| Crystal | Symmetry | System | Functional | Remark | Result |
|---|---|---|---|---|---|
| tetragonal LiBO2 | I-42d | - | AMSET without the carriers' screening of phonons (r2SCAN's bands fitted to HSE06's, with spin-orbit coupling) | - | μe (AMSET, 900 K) 10 cm²/Vs; maximum n-type power factor at 900 K (AMSET) 2.4 μW/(cm K²); n-type Seebeck coefficient S (10¹⁹ cm⁻³, 900 K, AMSET) -311 μV/K; peak n-type ZT at 900 K with an assumed lattice thermal conductivity 0.18; second-best-axis μn at 900 K computed with AMSET 9 cm²/Vs; 1/τ_POP (electrons, pure crystal, 900 K) 314.0 per ps |
| double perovskite Sr2AlNbO6 | - | - | r2SCAN0 | - | calculated minimum direct band gap 5.73 eV; calculated Eg^SOC 5.69 eV; ρ_calc 5.61 g/cc; ΔE vs. competing phases -51 meV per atom |
| monoclinic Ca2CrNbO6 (calcium chromium niobium oxide) | P21/c | - | r2SCAN+U | - | shear modulus 104 GPa; Young's modulus (Y) 262 GPa |
| monoclinic Ca4PBr5 | C2/m | - | derived from AMSET without the carriers' screening of phonons (r2SCAN's bands fitted to HSE06's, with spin-orbit coupling), and from the phonons' Boltzmann equation (r2SCAN) | - | ZT_max (n-type, T = 600 K, κph scaled from 300 K) 0.2476 |
| monoclinic CoPO4 | Cc | - | Boltzmann equation in r2SCAN+U | without scattering by spins | κ_lat anisotropy (most conductive over least conductive direction) at room temperature calculated with r2SCAN+U 1.19; r2SCAN+U phonon thermal conductivity at room temperature in the direction of poorest heat conduction 1.10 W/mK; directionally averaged κL at room temperature (BTE, r2SCAN+U) 1.19 W/mK |
| rhombohedral ZnCoFe4O8 (zinc cobalt iron oxide) | R3m | - | r2SCAN+U | - | ρ_calc 5.28 g/cc; ΔE vs. competing phases 10 meV per atom |
| Sr2YNbO6 | P21/c | (111) surface | r2SCAN+rVV10 | - | IP 5.84 eV |
| monoclinic Na3BiO4 (sodium bismuth oxide) | P2/c | - | hybrid DFT (HSE06) | - | 300 K lattice thermal conductivity (LTC) along a from the Peierls–Boltzmann equation using HSE06 2.52 W/mK; κ_lat along the b axis at room temperature from the phonon Boltzmann equation in HSE06 2.03 W/mK; lattice thermal cond. κ_latt ∥ c (T = 300 K, HSE06, Boltzmann eq.) 3.01 W/mK; Λ50 at room temperature (phonon BTE, HSE06) 19.5 nm; HSE06-BTE average κ_lat at room temperature with no isotope scattering 2.51 W/mK; HSE06-BTE ratio of four-phonon to total scattering for heat-conducting modes at room temperature 14.3 % |
| orthorhombic TbRhO3 (terbium rhodium oxide) | Pnma | - | hybrid DFT (HSE06) | 4f levels left out | calculated bandgap energy 2.58 eV |
| HgAs2O6 | P-31m | - | hybrid DFT (HSE06) | - | calculated bandgap energy 2.60 eV |
| rhombohedral Sn4As3 (tin arsenide) | R-3m | - | DFT (r2SCAN) | - | r2SCAN square-wire resistivity ρ (w = 8 nm, T = 300 K) 35.3 uOhm cm |
| YAgSb | F-43m | - | r2SCAN+rVV10 | - | ρ_calc 7.04 g/cc; ΔE vs. competing phases 384 meV per atom; energy of cohesion 3.99 eV/atom; Fermi-level density of states 0.55 per eV per atom |
| tetragonal Hg2SnSe4 (mercury tin selenide) | I-4 | - | r2SCAN+rVV10 | - | net spin moment 0.00 Bohr magnetons per atom |
| cubic U-Co compound UCo | I213 | - | DFT (r2SCAN) | - | ΔHf -0.13 eV/atom |
| orthorhombic Ga2AlN3 (gallium aluminum nitride) | Imm2 | - | the Bethe-Salpeter equation for an X-ray absorption spectrum (on r2SCAN's bands) | - | σ_abs at the first N K-edge XAS peak (BSE) 3.09 Mb |
| tetragonal Sr4Nb3O10 (strontium niobium oxide) | I4/mmm | - | DFT (r2SCAN) | - | ΔHf -3.08 eV/atom |
| cubic BAs | - | (311) slab | DFT (r2SCAN) | may be polar | surface energy σ 1.94 J m⁻² |
| orthorhombic Mg2InAsN4 | Pmn21 | - | hybrid DFT (HSE06) | - | volume 12.7 Å^3/atom |
| cubic Mn-Fe-Co compound MnFeCo2 | Fm-3m | - | r2SCAN, with independent particles | - | imaginary part of the film's refractive index at 193 nm 1.89; optical constant n of the film at a wavelength of 193 nm 0.91 |
| monoclinic La2GaN3 (lanthanum gallium nitride) | C2/c | - | AMSET (on HSE06's bands) | - | photodiode electron mobility μn 25.7 cm²/Vs; mobility μp of holes in the photodiode material 29.6 cm²/Vs |
| tetragonal ordered In0.5Al0.5Sb | P-4m2 | - | DD-RSH-CAM with spin-orbit coupling | - | calculated bandgap energy 1.02 eV |
| orthorhombic Mn3B (manganese boride) | Cmcm | - | DFT (r2SCAN) | - | shear modulus 117 GPa; Young's modulus (Y) 261 GPa |
| NaMgBO3 | C2/c | - | hybrid DFT (HSE06) | - | calculated minimum direct band gap 5.81 eV |
| orthorhombic Na2SiO3 | Cmc21 | - | r2SCAN's bands fitted to HSE06's (with spin-orbit coupling) | - | HSE06+SOC band gap of the bands used 5.78 eV |
| rhombohedral GeSiO3 | R-3 | - | HSE06+D3 | - | calculated bandgap energy 3.63 eV |
| monoclinic AgMgGaSe3 (silver magnesium gallium selenide) | Cm | - | r2SCAN+rVV10 | - | calculated Kane energy parameter of the lowest vertical band-to-band transition 1.39 eV |
| A15 Mo3Pt | Pm-3n | - | G₀W₀@r2SCAN | - | G0W0 electron lifetime at 2 eV 7.0 fs; electron λ_inel (2 eV, G₀W₀) 2.6 nm; electron λ_inel (5 eV, G₀W₀) 1.0 nm; G0W0 quasiparticle lifetime of holes 2 eV below the Fermi level 6.1 fs; hole IMFP at 2 eV (G0W0) 2.0 nm |
| CdI2-type SiS2 | - | - | r2SCAN+rVV10 | - | shear modulus 32 GPa; Young's modulus (Y) 79 GPa |
| orthorhombic Li2AgPS4 | Pmn21 | - | AMSET (on r2SCAN's bands) | - | photodiode electron mobility μn 14.3 cm²/Vs; mobility μp of holes in the photodiode material 3.8 cm²/Vs |
| Y2MoTe3O12 | Pnma | - | r2SCAN+rVV10 | - | K0 66 GPa |
| Ti4SnSi3 | P21/m | - | DFT (r2SCAN) | - | ΔHf -0.58 eV/atom |
| tetragonal Mn-Al compound Mn3Al5 | I4/mmm | - | DFT (r2SCAN) | - | net spin moment 0.00 Bohr magnetons per atom |